DFT results

We ran transition-state theory on rev-vdW-DF2//r2SCAN+rVV10 (no better than guessing on published processes) on the initial uptake of MoCl5 after the inhibitor iodoethane (100 Pa; a full layer wherever it stays) on bare W(110) against amorphous Si3N4 having 4.3 NH2 and 4.3 NH sites per nm² (precursor pressure at the surface 10 Pa) (remark: this method missed its lab check on sticking probabilities; first steps on ideal surfaces, not a film's selectivity; one patch of a glass that a learned potential made; the limits are for a further step that takes 1 s or no time; the slab has a lower form; this approach missed its lab check on selectivity; uptake on Si3N4 may be too high; uptake on W(110) is rough) and found that its lower limit of log10 of the uptake rate on W(110) over that on Si3N4 (400 °C) is -2.1, its lower limit of log10 of the uptake rate on W(110) over that on Si3N4 (550 °C) is -5.2, its upper limit of log10 of the uptake rate on W(110) over that on Si3N4 (400 °C) is 0.5 and its upper limit of log10 of the uptake rate on W(110) over that on Si3N4 (550 °C) is 1.4.